With HSE06, we obtain for W on Hf's site next to a vacancy of O in HfZrO4 (Pc) (an ordered alloy, in its lowest form at each charge) (remark: an unsure charge correction; not checked against measurements) a relaxation volume for q = +4, EF at the VBM of 1.2 Å³ and a V_rel (q = +4, EF = CBM) of 8.2 Å³.

Calculations on an Y–vacancy defect pair (Y_Ca–V_F) in fluorite calcium fluoride (most stable geometry for each charge state) with r²SCAN (remark: not checked against measurements) yield a relaxation volume of the defect with charge 0 of 3.1 Å³, a rate of change of formation energy with (001) in-plane biaxial tensile strain at charge 0 of -25 meV/%, a strain sensitivity of the defect formation energy under [110] uniaxial tensile stress, signed minimum over orientations (q = 0) of -9 meV/% and a strain sensitivity of the defect formation energy under [110] uniaxial tensile stress, signed maximum over orientations (q = 0) of -3 meV/%.

With r²SCAN, we obtain for a La–La defect pair (La_Al–La_Al) in corundum (alumina) (most stable geometry for each charge state) (remark: not checked against measurements) a relaxation volume for q = -1, EF at the VBM of 39.0 Å³ and a V_rel (q = -1, EF = CBM) of 31.0 Å³.

Calculations on B on Ga's site next to Ca on Ga's site in wurtzite GaN (P63mc) (in its lowest form at each charge) with r²SCAN (remark: not checked against measurements) yield a relaxation volume of the defect with charge 0 of 4.7 Å³, a rate of change of formation energy with (001) in-plane biaxial tensile strain at charge 0 of -155 meV/%, a strain sensitivity of the defect formation energy under [100] uniaxial tensile stress, signed minimum over orientations (q = 0) of -95 meV/% and a strain sensitivity of the defect formation energy under [100] uniaxial tensile stress, signed maximum over orientations (q = 0) of 33 meV/%.